DFT results

formula & space group & theory & formation energy from the elements [eV per atom] \\
\hline
indium tantalum nitride (InTa$_3$N$_6$) & Ia$\bar{3}$, no. 206 & r²SCAN & -0.96 \\
yttrium platinum selenide (Y$_2$PtSe$_4$) & P$\bar{1}$, no. 2 & r2SCAN+rVV10 & -1.55 \\
gallium tin vanadium oxide (Ga$_2$SnVO$_4$) & C2/m, no. 12 & r2SCAN+U+rVV10 & -1.75 \\
Be$_6$MgC$_2$N$_2$ & P$\bar{4}$m2, no. 115 & r²SCAN & -0.67 \\
zinc gallium tin antimonide (ZnGaSnSb$_3$) & P222$_1$, no. 17 & r2SCAN+rVV10 & -0.12 \\
tin germanide (SnGe$_2$) & P$\bar{3}$, no. 147 & r²SCAN & 0.06 \\
calcium magnesium telluride (CaMg$_4$Te$_5$) & P6$_3$/mmc, no. 194 & r2SCAN+rVV10 & -1.18 \\
copper tungsten oxide (Cu$_3$WO$_6$) & Pa$\bar{3}$, no. 205 & r2SCAN+U & -1.35 \\
Bi2GaSnTe6 & P-3m1 & r2SCAN+rVV10 & -0.25 \\
zinc zirconium oxide (Zn$_2$ZrO$_4$) & Pc, no. 7 & r²SCAN & -2.51 \\
tantalum molybdenum carbide (TaMo$_2$C$_2$) & Cmc2$_1$, no. 36 & r²SCAN & -0.34 \\
ScVIr5SnB2 & Pmc21 & r²SCAN & -0.57 \\
intermetallic YRh$_2$Pt$_5$Al$_4$ & I4/mmm, no. 139 & r²SCAN & -1.14 \\
RhZn3Sb3 & P-31m & r2SCAN+rVV10 & 0.04 \\
scandium gallium antimonide (ScGaSb$_2$) & P$\bar{6}$m2, no. 187 & r2SCAN+rVV10 & -0.37 \\
cesium silver sulfide (CsAgS) & P4/nmm, no. 129 & r²SCAN & -0.74 \\